{"compound": "bare Mo(110)", "system": "reaction Hf(NMe2)4 → C8H23HfN4* + H* (by C-H scission; Hf(NMe2)4 = tetrakis(dimethylamido)hafnium) at a full inhibitor layer of acetic acid (bound by AcOH → C2H3O* + O* + ½ H2; 3.9 per nm²), 1.54 nm² cell, gas at 10 Pa", "method": "transition-state theory on rev-vdW-DF2//r2SCAN+rVV10", "remark": "not checked against measurements; a product has no bond to the surface, and might desorb; with estimated vibrations", "log10 of the reverse rate constant in s⁻¹ (250 °C)": 8.3}
{"compound": "bare W(110) slab", "system": "reaction AlMe2(OiPr) → AlC4H10O* + CH3* (AlMe2(OiPr) = isopropoxodimethylaluminium) at a full inhibitor layer of acetylacetone (enol) (bound by Hacac → C5H7O2* + ½ H2; 2.7 per nm²), less one molecule per cell,, supercell area 1.48 nm², p_gas = 10 Pa", "method": "transition-state theory on rev-vdW-DF2//r2SCAN+rVV10", "remark": "not checked against measurements; from a constrained structure, not a true saddle; with estimated vibrations", "log10 of the reverse rate constant in s⁻¹ (250 °C)": 9.9, "log10 of the forward rate per site in s⁻¹, ignoring the reverse reaction (250 °C)": 4.3}
{"compound": "TiN(111) covered by a complete O layer continuing the N sublattice, with H on one third of the O atoms", "system": "reaction O-H* + MoCl5 → O-MoCl4* + HCl at a full inhibitor layer of trimethoxy(propyl)silane (bound by Si(nPr)(OMe)3 + H* → SiC5H13O2* + CH4O; 1.8 per nm²), less one molecule per cell,, supercell area 1.62 nm², p_gas = 10 Pa", "method": "transition-state theory on rev-vdW-DF2//r2SCAN+rVV10", "remark": "not checked against measurements; each molecule is taken to wait as the bound ion; with estimated vibrations", "log10 of the reverse rate constant in s⁻¹ (400 °C)": 12.6, "Arrhenius activation energy of desorption of the gaseous product (400 °C) [eV]": 0.58, "log10 of the rate constant of desorption of the gaseous product in s⁻¹ (400 °C)": 10.3, "log10 of the reaction probability per collision (400 °C)": 0.0}
{"compound": "amorphous HfO₂ with 6.7 OH/nm²", "system": "reaction [C2H3O2]* + Hf(MeCp)2Me2 → Me* + [C2H3O2]Hf(MeCp)2Me* (Hf(MeCp)2Me2 = dimethylbis(methylcyclopentadienyl)hafnium) at a full inhibitor layer of acetic acid (bound by AcOH + OH* → C2H3O2* + H2O; 6.7 per nm²), supercell area 1.19 nm², p_gas = 10 Pa", "method": "transition-state theory on rev-vdW-DF2//r2SCAN+rVV10", "remark": "not checked against measurements; from a constrained structure, not a true saddle; one patch of a glass that a learned potential made; other bonds change too; with estimated vibrations", "log10 of the reverse rate constant in s⁻¹ (250 °C)": 8.9}
{"compound": "amorphous SiO2 with 4.1 OH per nm²", "system": "reaction Ru(tmm)(CO)3 → Ru(tmm)(CO)2* + CO (Ru(tmm)(CO)3 = tricarbonyl(trimethylenemethane)ruthenium) at a full inhibitor layer of methanesulfonic acid (bound by MeSO3H + OH* → CH3SO3* + H2O; 3.4 per nm²), less one molecule per cell,, 1.45 nm² cell, gas at 10 Pa", "method": "transition-state theory on r2SCAN+rVV10", "remark": "not checked against measurements; a product has no bond to the surface, and might desorb; one patch of a glass that a learned potential made; the slab has a lower form; with estimated vibrations", "log10 of the reverse rate constant in s⁻¹ (250 °C)": 11.2, "Arrhenius activation energy of desorption of the gaseous product (250 °C) [eV]": 0.26, "log10 of the prefactor of desorption of the gaseous product in s⁻¹ (250 °C)": 15.1, "log10 of the rate constant of desorption of the gaseous product in s⁻¹ (250 °C)": 12.6}
{"compound": "bare Cu(111) slab", "system": "reaction Zr(NMe2)4 → C8H23N4Zr* + H* (by C-H scission; Zr(NMe2)4 = tetrakis(dimethylamido)zirconium) at a full inhibitor layer of butanethiol (bound by BuSH → C4H9S* + ½ H2; 6.1 per nm²), less one molecule per cell,, supercell area 1.48 nm², p_gas = 10 Pa", "method": "transition-state theory on optB88-vdW//r2SCAN+rVV10", "remark": "not checked against measurements; a product has no bond to the surface, and might desorb; with estimated vibrations", "log10 of the reverse rate constant in s⁻¹ (250 °C)": 2.4}
{"compound": "bare Ru(0001) slab", "system": "reaction Ru(PhEt)(Et-chd) → Ru(PhEt)* + Et-chd* (Ru(PhEt)(Et-chd) = (1-ethyl-1,4-cyclohexadiene)(ethylbenzene)ruthenium) at a full inhibitor layer of (dimethylamino)trimethylsilane (bound by SiMe3(NMe2) → SiC5H14N* + ½ H2; 1.9 per nm²), supercell area 1.57 nm², p_gas = 10 Pa", "method": "transition-state theory on optB88-vdW//r2SCAN+rVV10", "remark": "not checked against measurements; a spectator ligand has slipped on or left its metal; from a constrained structure, not a true saddle; the inhibitors move aside, over an unknown barrier; with estimated vibrations", "log10 of the reverse rate constant in s⁻¹ (250 °C)": -14.3}
{"compound": "amorphous Al₂O₃ with 7.2 OH/nm²", "system": "reaction W(CO)6 → W(CO)5* + CO, supercell area 1.11 nm², p_gas = 10 Pa", "method": "transition-state theory on optB88-vdW//r2SCAN+rVV10", "remark": "r2SCAN+rVV10 missed its lab check on sticking probabilities; one patch of a glass that a learned potential made; other bonds change too; the slab has a lower form", "log10 of the reverse rate constant in s⁻¹ (250 °C)": 6.6, "log10 of the reaction probability per collision (250 °C)": -9.1}